Simulation summary

Task: estimate the DFT-r2SCAN result for HfTiSnO6 (P42nm) (temperature: 300).
Answer: r2SCAN Boltzmann-transport lattice thermal conductivity κ_l along the best-conducting direction at 300 K 8.67 W/m-K, average LTC at 300 K excluding isotope scattering, from r2SCAN Boltzmann transport calculations 8.39 W/m-K, 4ph scattering rate Γ_4ph normalised by the total rate for heat-carrying modes at 300 K (BTE with r2SCAN force constants) 5.8 %, mean free path above which phonons carry half of the heat at 300 K (Boltzmann transport, r²SCAN) 40.3 nm, κ_L along a at 300 K (BTE, r2SCAN) 8.14 W/m-K and κ_lat,b (300 K, BTE, r2SCAN) 8.14 W/m-K

Task: estimate the Boltzmann equation in PET-MAD, on a structure that the potential relaxed and DFT didn't result for BiRb3Te3 (P213, No. 198) (temperature: 300).
Answer: off-diagonal fraction κ_OD/κ_L at 300 K (phonon Boltzmann transport, MLFF) 39.81 %, proportion of heat-carrying phonon scattering due to 4-phonon interactions at 300 K (Peierls-Boltzmann equation, machine-learning force field) 8.9 %, thermal-conductivity-weighted median phonon mean free path at 300 K from the BTE with a machine-learning interatomic potential 9.7 nm, a-axis lattice thermal conductivity at 300 K (BTE, machine-learned potential) 0.20 W/m-K, lattice contribution to the thermal conductivity along b at 300 K (Boltzmann transport, ML interatomic potential) 0.20 W/m-K and c-axis lattice thermal conductivity at 300 K from the Boltzmann transport equation with a machine-learned potential 0.20 W/m-K